DFT results

## ZrTaWSi6 (zirconium tantalum tungsten silicide) in P2, uniaxial [010] strain of -0.75%
PBE results
mean density of states in a window of roughly ±0.2 eV centred on EF: 0.302 states/eV per atom